Calculated properties

With RPBE, we obtain for SiC (space group P63mc) (wurtzite structure) a lattice constant a of 3.105 Å and a lattice constant c of 5.096 Å.
Calculations on a complex of Al replacing Ga and Be replacing Ga (AlGa–BeGa) in wurtzite GaN (space group P6₃mc) (charge 0, spin 1/2, about Cs symmetry, nucleus: N with 1 Al at 1.90 Å and 3 Ga at 1.96 Å, 2.91 Å from the atom with the most spin) with HSE06 yield a net p spin on the atom (in its PAW sphere) of 0.030 electrons.
Calculations on the ligand transfer F* + Si(CH3)4 → CH3* + SiF(CH3)3, which hands CH3 to a top Pb atom (originally bonded to 7 F) on β-PbF2(111) (1.35 nm² cell) with HSE06-D3(BJ)//r2SCAN+rVV10 (remark: not checked against measurements; a surface atom is also pulled from its site; may include a rearrangement of the surface) yield a reaction energy (from the separated reactants to the separated products) of 0.77 eV, a reaction energy (from the separated reactants to the adsorbed products, before desorption) of 0.09 eV and a desorption energy of the gaseous product of 0.68 eV.
Calculations on electron-impact dissociative ionization of gaseous TaCl₄(hfac) to neutral TaCl₄ and a rearranged hfac⁺ cation, with 2 electrons leaving (hfac: hexafluoroacetylacetonato) with ωB97M-V//ωB97X-D3(BJ) (remark: not checked against measurements) yield a thermochemical threshold energy at 0 K of 14.10 eV.